Calculated properties

- YNi₅Zn₇ in Imm2: r²SCAN net spin moment 0.00 μ_B/atom
- Cs₃NaAu₃ in C2/m: r²SCAN shear modulus of elasticity 7 GPa, E 18 GPa